free-standing slab model of the anatase (I41/amd) TiO2 (001) surface containing 6 cation layers, clean surface
functional: PBEsol on r2SCAN+rVV10 geometries
remark: not checked against measurements; these methods wrongly put other TiO2 phases below rutile
excess energy over the rutile-type (P42/mnm) bulk crystal: 262.6 meV per cation
excess energy of the underlying bulk polymorph over bulk rutile (P42/mnm): -63.4 meV per cation